First-principles data

Calculations on AlGaAsSb (P3m1, No. 156) with MS2 yield a formation energy per atom of -0.31 eV atom⁻¹. Calculations on chalcopyrite-type zinc silicon phosphide (under an applied pressure of 10 GPa) with mBJ yield a computed band gap of 1.82 eV. Experimentally, ZnSiP2 (chalcopyrite, I-42d) at ambient pressure has a band gap of 2.05 eV (single crystal, 298 K, approximate value).